Simulation summary

Formula  Space group  Case  Theory  Result
Ca5In2N4(010) surface  Cmce  half a layer of Ca termination above InN  DFT-r2SCAN  shift of the outer Ca atoms toward the vacuum, relative to the slab midplane -0.06 Å
Heusler Co2MnSb  Fm-3m  (111) surface, ending in half a plane of Mn over Co  DFT-r2SCAN  shift of the outer Mn atoms toward the vacuum, relative to the slab midplane -0.18 Å
Ba3Ho4O9(10-11) surface  R32  O termination above O and Ba  DFT-r2SCAN  shift of the outer O atoms toward the vacuum, relative to the slab midplane -0.35 Å
Y3Si2O8Cl  Pnma  (110) surface, ending in 2 O (out of O3Cl) over OCl (out of O3Cl) and O  DFT-r2SCAN  shift of the outer O atoms toward the vacuum, relative to the slab midplane -0.06 Å